Computed values

With hybrid DFT (HSE06), we obtain for a vacancy of In next to a vacancy of P in zinc-blende InP in F-43m (charge -1, spin 1/2, about C3v symmetry, nucleus: P with 4 In at 2.56 Å, 6.32 Å from the atom with the most spin, mean of 6 alike) (remark: this charge is never the stable one) a Voronoi spin population of the atom of 0.006 electrons and a local p-channel spin population (PAW-sphere projection) of 0.003 electrons.
With DD-PBE0 on HSE06 geometries, we obtain for the complex formed by a substitutional platinum atom and a substitutional nitrogen atom (PtSi–NSi) in Si (charge 0, spin 1/2, about C1 symmetry, nucleus: Si with 4 Si at 2.35 to 2.37 Å, 5.96 Å from the atom with the most spin) (remark: this charge is never the stable one) a Voronoi spin population of the atom of 0.026 electrons.
Calculations on the complex formed by an interstitial hydrogen atom and silicon-site boron (H_i–B_Si) in β-Si3N4 (charge -1, spin 1/2, about C1 symmetry, nucleus: Si with 4 N at 1.73 to 1.76 Å, 2.57 Å from the atom with the most spin) with hybrid DFT (HSE06) (remark: this charge is never the stable one) yield a Voronoi spin population of the atom of -0.003 electrons, a local p-channel spin population (PAW-sphere projection) of -0.002 electrons and a d-projected spin magnetization within the atom's PAW sphere of -0.001 electrons.
With hybrid DFT (HSE06), we obtain for the complex formed by a silicon-site vacancy and silicon-site phosphorus (VSi–PSi) in 4H-SiC in P6_3mc (4H polytype, charge -1, spin 1, on the hexagonal site of Si and the quasi-cubic site of Si, about Cs symmetry, nucleus: Si with 4 C at 1.82 to 1.90 Å, 1.82 Å from the atom with the most spin, mean of 2 alike) a Voronoi spin population of the atom of 0.002 electrons, a s-projected spin magnetization within the atom's PAW sphere of -0.003 electrons, a local p-channel spin population (PAW-sphere projection) of -0.007 electrons and a d-projected spin magnetization within the atom's PAW sphere of 0.008 electrons.
With hybrid DFT (HSE06), we obtain for the complex formed by an oxygen-site vacancy and oxygen-site nitrogen (VO–NO) in orthorhombic HfO2 in Pca2_1 (charge 0, spin 1/2, on the O site with 3 Hf at a mean 2.10 Å and the O site with 4 Hf at a mean 2.18 Å, about C1 symmetry, nucleus: Hf with 6 O at 2.06 to 2.26 Å and 1 N at 2.14 Å, 6.39 Å from the atom with the most spin) (remark: the electron may be partly the host's own) a Voronoi spin population of the atom of 0.010 electrons, a s-projected spin magnetization within the atom's PAW sphere of 0.001 electrons, a local p-channel spin population (PAW-sphere projection) of 0.001 electrons and a d-projected spin magnetization within the atom's PAW sphere of 0.008 electrons.
With DD-PBE0 on HSE06 geometries, we obtain for the complex formed by an interstitial copper atom and oxygen-site carbon (Cu_i–C_O) in α-quartz SiO2 in P3_221 (charge +1, spin 1, about C1 symmetry, nucleus: Si with 3 O at 1.60 to 1.68 Å and 1 C at 1.79 Å, 1.79 Å from the atom with the most spin) (remark: the ground state is unsure) a Voronoi spin population of the atom of 0.028 electrons.
With r²SCAN on HSE06 geometries, we obtain for indium-site magnesium (MgIn) in c-In2O3 (charge 0, spin 1/2, on the In site with 6 O at a mean 2.19 Å, about C2 symmetry, nucleus: Mg with 6 O at 2.09 to 2.17 Å, part of the defect, 2.09 Å from the atom with the most spin) (remark: a lower, rearranged state exists) a Voronoi spin population of the atom of -0.007 electrons.
Calculations on the complex formed by an indium-site vacancy and gallium-site silicon (VIn–SiGa) in monoclinic ZnGaInO4 in P2/m (Ga and Zn ordered in rows, charge -1, spin 1/2, on the In site with 6 O at a mean 2.19 Å, about C1 symmetry, nucleus: Si with 4 O at 1.62 to 1.68 Å, part of the defect, 3.82 Å from the atom with the most spin) with PBEsol on HSE06 geometries yield a Voronoi spin population of the atom of 0.000 electrons.